Calculated properties

CoIrMo2Ru2Si6 (space group Fmm2, No. 42) by DFT-LDA -> density of electronic states g(E) within roughly 0.4 eV on either side of the Fermi level 0.453 states/eV per atom
BaPd6Sn3Sr2 (space group C2/m, No. 12) by GGA-PBEsol -> density of electronic states g(E) within roughly 0.4 eV on either side of the Fermi level 0.532 states/eV per atom, Hill-averaged shear modulus GH 27.05 GPa, aggregate Young's modulus Y (VRH) 70.66 GPa, highest Γ-point phonon frequency of the simulation cell 198.4 cm-1, mixing energy relative to BaPd2Sn and SrPd2Sn in the R-3m structure 2.569 meV atom⁻¹, ν_VRH 0.306
C6NbTa2V3 (space group P4mm, No. 99) by HSE06 hybrid DFT -> density of electronic states g(E) within roughly 0.4 eV on either side of the Fermi level 0.333 states/eV per atom
C6Ta4TiV (space group P-3m1, No. 164) by HSE06 hybrid DFT -> density of electronic states g(E) within roughly 0.4 eV on either side of the Fermi level 0.289 states/eV per atom
AlCuGa2La (space group Fmm2, No. 42) by optB88-vdW -> density of electronic states g(E) within roughly 0.4 eV on either side of the Fermi level 0.337 states/eV per atom
Hf3Te2 (space group I4/mmm, No. 139) by SCAN+rVV10 -> density of electronic states g(E) within roughly 0.4 eV on either side of the Fermi level 0.528 states/eV per atom
ordered Zr0.5Ti1.5Mo3Cr (space group R3m, No. 160) by revTPSS -> density of electronic states g(E) within roughly 0.4 eV on either side of the Fermi level 0.695 states/eV per atom
Co4Ni2Pt3 (space group C2/m, No. 12) by r2SCAN+rVV10 -> density of electronic states g(E) within roughly 0.4 eV on either side of the Fermi level 0.832 states/eV per atom, spin polarisation near the Fermi level -63.63 %, largest local magnetic moment (spin contribution) 2.078 μ_B, mixing energy relative to Ni2Pt and Co2Pt in the P-3m1 structure -13.40 meV atom⁻¹
PtV5 (space group P-1, No. 2) by HSE06 hybrid DFT -> density of electronic states g(E) within roughly 0.4 eV on either side of the Fermi level 0.536 states/eV per atom
Cr3FeV4 (space group C2, No. 5) by HSE06 hybrid DFT -> density of electronic states g(E) within roughly 0.4 eV on either side of the Fermi level 0.455 states/eV per atom, highest Γ-point phonon frequency of the simulation cell 343.5 cm-1
Mo3N6TiZr2 (space group P312, No. 149) by GGA-PBEsol -> density of electronic states g(E) within roughly 0.4 eV on either side of the Fermi level 0.331 states/eV per atom, Hill-averaged shear modulus GH 186.0 GPa, aggregate Young's modulus Y (VRH) 466.0 GPa, C11 472.6 GPa, C12 215.4 GPa, C13 188.5 GPa
Cu2GeS3 (space group P31m) by vdW-DF -> density of electronic states g(E) within roughly 0.4 eV on either side of the Fermi level 0.392 states/eV per atom